zinc-blende BP (F-43m), interstitial O, with the pure elements as reservoirs by HSE06 hybrid DFT (remark: a lower state may be missing; not checked against measurements) -> formation energy with Fermi level in mid gap 0.05 eV, most stable charge with Fermi level in mid gap 0.00 e, formation energy with Fermi level at valence band top (charge 0) 0.05 eV
ceria (CeO2) (Fm-3m), Ge on Ce's site, with the pure elements as reservoirs by rev-vdW-DF2 with HSE06 band edges (remark: not checked against measurements) -> formation energy with Fermi level in mid gap 7.47 eV, most stable charge with Fermi level in mid gap 0.00 e
ScAl7N8 (Cm, no. 8), Fe_{Al} defect, ordered compound, not a random alloy, Wyckoff site 2a, 4 × N at d_avg = 1.91 Å, Δμi = 0 for every element i (relative to the pure element) by HSE06 hybrid DFT (remark: a hybrid suits this metal reservoir poorly; not checked against measurements) -> formation energy with Fermi level in mid gap 2.81 eV, most stable charge with Fermi level in mid gap 0.00 e, formation energy with Fermi level at valence band top (charge +2) 2.21 eV, formation energy with Fermi level at valence band top (charge +1) 2.24 eV, formation energy with Fermi level at valence band top (charge 0) 2.81 eV, formation energy with Fermi level at valence band top (charge -1) 6.00 eV
ZnInGaO4 (R3m, no. 160), La_{Ga} defect, atoms exchanged with reservoirs of the pure elements by rev-vdW-DF2 with HSE06 band edges (remark: not converged with the cell's size; not checked against measurements) -> formation energy with Fermi level in mid gap -1.65 eV, most stable charge with Fermi level in mid gap 0.00 e
inverse spinel Zn2SnO4 (P4_122, no. 91), Bi_{Sn} defect, atoms exchanged with reservoirs of the pure elements by r2SCAN with HSE06 band edges (remark: not checked against measurements) -> formation energy with Fermi level in mid gap 2.50 eV, most stable charge with Fermi level in mid gap 1 e
ZrO2 (P4_2/nmc, no. 137), K_{i} defect, atoms exchanged with reservoirs of the pure elements by rev-vdW-DF2 with HSE06 band edges (remark: a lower state may be missing; not checked against measurements) -> formation energy with Fermi level in mid gap 4.38 eV, most stable charge with Fermi level in mid gap 1 e
wurtzite BeO (P63mc), In on Be's site, with the pure elements as reservoirs by HSE06 hybrid DFT (remark: not checked against measurements) -> formation energy with Fermi level in mid gap 7.32 eV, most stable charge with Fermi level in mid gap 1 e, formation energy with Fermi level at valence band top (charge +1) 2.54 eV, formation energy with Fermi level at valence band top (charge 0) 8.92 eV, formation energy with Fermi level at valence band top (charge -1) 15.59 eV, formation energy with Fermi level at valence band top (charge -3) 33.50 eV
cassiterite (SnO2), As_{i} defect, atoms exchanged with reservoirs of the pure elements by rev-vdW-DF2 with HSE06 band edges (remark: a lower state may be missing; an unsure finite-size correction; the guest may have taken a host atom's site; not checked against measurements) -> formation energy with Fermi level in mid gap 1.30 eV, most stable charge with Fermi level in mid gap 3 e
anatase TiO2 (I4_1/amd, no. 141), Ir_{Ti} defect, atoms exchanged with reservoirs of the pure elements by rev-vdW-DF2 with HSE06 band edges (remark: not checked against measurements) -> formation energy with Fermi level in mid gap 8.17 eV, most stable charge with Fermi level in mid gap 1 e
beta-Ga2O3, Zr_{Ga} defect, 4i site, CN = 6 (O), d_avg = 2.00 Å, each μ equal to that of the pure element by rev-vdW-DF2 with HSE06 band edges (remark: not checked against measurements) -> formation energy with Fermi level in mid gap -4.55 eV, most stable charge with Fermi level in mid gap 1 e
B20 RuSi, O_{i} defect, atoms exchanged with reservoirs of the pure elements by HSE06 hybrid DFT (remark: an unsure finite-size correction; a lower state may be missing; not checked against measurements) -> formation energy with Fermi level in mid gap 1.07 eV, most stable charge with Fermi level in mid gap 0.00 e, formation energy with Fermi level at valence band top (charge 0) 1.07 eV
3C-SiC (F-43m), Ca on Si's site, with the pure elements as reservoirs by HSE06 hybrid DFT (remark: not checked against measurements) -> formation energy with Fermi level in mid gap 6.64 eV, most stable charge with Fermi level in mid gap 0.00 e, formation energy with Fermi level at valence band top (charge +1) 5.93 eV, formation energy with Fermi level at valence band top (charge 0) 6.64 eV, formation energy with Fermi level at valence band top (charge -1) 7.88 eV, formation energy with Fermi level at valence band top (charge -2) 9.62 eV
alpha-quartz SiO2 (P3221), Bi on Si's site, with the pure elements as reservoirs by HSE06 hybrid DFT (remark: not checked against measurements) -> formation energy with Fermi level in mid gap 7.90 eV, most stable charge with Fermi level in mid gap -1 e, formation energy with Fermi level at valence band top (charge +1) 6.37 eV, formation energy with Fermi level at valence band top (charge 0) 8.61 eV, formation energy with Fermi level at valence band top (charge -1) 11.81 eV, formation energy with Fermi level at valence band top (charge -3) 26.99 eV
Al7BN8 (Cm), interstitial As, an ordered alloy, with the pure elements as reservoirs by HSE06 hybrid DFT (remark: a lower state may be missing; not checked against measurements) -> formation energy with Fermi level in mid gap 5.60 eV, most stable charge with Fermi level in mid gap 1 e, formation energy with Fermi level at valence band top (charge +3) -1.50 eV, formation energy with Fermi level at valence band top (charge +2) 0.65 eV, formation energy with Fermi level at valence band top (charge +1) 3.07 eV, formation energy with Fermi level at valence band top (charge 0) 6.02 eV
alpha-Si3N4 (P31c), B on Si's site, on the 6c site with 4 N neighbours at a mean 1.73 Å, with the pure elements as reservoirs by r2SCAN with HSE06 band edges (remark: not checked against measurements) -> formation energy with Fermi level in mid gap 1.12 eV, most stable charge with Fermi level in mid gap -1 e
c-Si, Rh_{Si} defect, atoms exchanged with reservoirs of the pure elements by r2SCAN with HSE06 band edges (remark: not checked against measurements) -> formation energy with Fermi level in mid gap 0.54 eV, most stable charge with Fermi level in mid gap 1 e
rock-salt MgO, P_{O} defect, atoms exchanged with reservoirs of the pure elements by rev-vdW-DF2 with HSE06 band edges (remark: not checked against measurements) -> formation energy with Fermi level in mid gap 10.34 eV, most stable charge with Fermi level in mid gap 0.00 e
cubic In2O3, Si_{i} defect, atoms exchanged with reservoirs of the pure elements by r2SCAN with HSE06 band edges (remark: a lower state may be missing; an unsure finite-size correction; not checked against measurements) -> formation energy with Fermi level in mid gap -4.58 eV, most stable charge with Fermi level in mid gap 4 e
HfZrO4 (P-1, no. 2), Na_{i} defect, ordered alloy, chemical potentials referenced to the elemental phases by r2SCAN with HSE06 band edges (remark: a lower state may be missing; not checked against measurements) -> formation energy with Fermi level in mid gap 0.86 eV, most stable charge with Fermi level in mid gap 1 e
ZB InP, Pt_{i} defect, atoms exchanged with reservoirs of the pure elements by r2SCAN+rVV10 with HSE06 band edges (remark: a lower state may be missing; not checked against measurements) -> formation energy with Fermi level in mid gap 1.46 eV, most stable charge with Fermi level in mid gap 0.00 e
zinc-blende GeSi, Ir_{Si} defect, atoms exchanged with reservoirs of the pure elements by rev-vdW-DF2 with HSE06 band edges (remark: not checked against measurements) -> formation energy with Fermi level in mid gap 1.25 eV, most stable charge with Fermi level in mid gap 0.00 e
diamond-cubic Ge (Fd-3m), interstitial Cu, with the pure elements as reservoirs by r2SCAN with HSE06 band edges (remark: an unsure finite-size correction; a lower state may be missing; not checked against measurements) -> formation energy with Fermi level in mid gap 1.89 eV, most stable charge with Fermi level in mid gap 1 e
C (Fd-3m), interstitial Si, with the pure elements as reservoirs by HSE06 hybrid DFT (remark: a lower state may be missing; not converged with the cell's size; not checked against measurements) -> formation energy with Fermi level in mid gap 15.99 eV, most stable charge with Fermi level in mid gap 0.00 e, formation energy with Fermi level at valence band top (charge 0) 15.99 eV, formation energy with Fermi level at valence band top (charge -2) 24.19 eV
w-InN, Mg_{In} defect, atoms exchanged with reservoirs of the pure elements by rev-vdW-DF2 with HSE06 band edges (remark: an unsure finite-size correction; not checked against measurements) -> formation energy with Fermi level in mid gap -0.09 eV, most stable charge with Fermi level in mid gap -1 e
ferroelectric LiNbO3 (R3c), H on O's site, with the pure elements as reservoirs by r2SCAN with HSE06 band edges (remark: not checked against measurements) -> formation energy with Fermi level in mid gap 1.98 eV, most stable charge with Fermi level in mid gap 3 e
2H-MoS2, O_{S} defect, atoms exchanged with reservoirs of the pure elements by r2SCAN+rVV10 with HSE06 band edges (remark: not checked against measurements) -> formation energy with Fermi level in mid gap -1.23 eV, most stable charge with Fermi level in mid gap 0.00 e
GaAl7N8 (Cm, no. 8), Pt_{Al} defect, ordered compound, not a random alloy, Wyckoff site 2a, 4 × N at d_avg = 1.90 Å, Δμi = 0 for every element i (relative to the pure element) by r2SCAN with HSE06 band edges (remark: not checked against measurements) -> formation energy with Fermi level in mid gap 7.78 eV, most stable charge with Fermi level in mid gap 0.00 e
InAl7N8 (Cm, no. 8), C_{i} defect, ordered alloy, chemical potentials referenced to the elemental phases by r2SCAN with HSE06 band edges (remark: a lower state may be missing; not checked against measurements) -> formation energy with Fermi level in mid gap 5.00 eV, most stable charge with Fermi level in mid gap 1 e
CuAu-ordered GaAlAs2 (P-4m2), In on Al's site, an ordered alloy, with the pure elements as reservoirs by r2SCAN with HSE06 band edges (remark: not checked against measurements) -> formation energy with Fermi level in mid gap 0.62 eV, most stable charge with Fermi level in mid gap 0.00 e
zinc-blende AlAs (F-43m), Gd on Al's site, with the pure elements as reservoirs by r2SCAN with HSE06 band edges (remark: the guest's 4f shell is frozen; not checked against measurements) -> formation energy with Fermi level in mid gap -0.16 eV, most stable charge with Fermi level in mid gap 0.00 e
zircon-type HfSiO4, Ru_{Hf} defect, atoms exchanged with reservoirs of the pure elements by rev-vdW-DF2 with HSE06 band edges (remark: not checked against measurements) -> formation energy with Fermi level in mid gap 11.12 eV, most stable charge with Fermi level in mid gap -1 e
GeAsSe (Pnna, no. 52), O_{Se} defect, atoms exchanged with reservoirs of the pure elements by r2SCAN+rVV10 with HSE06 band edges (remark: not checked against measurements) -> formation energy with Fermi level in mid gap -1.53 eV, most stable charge with Fermi level in mid gap 0.00 e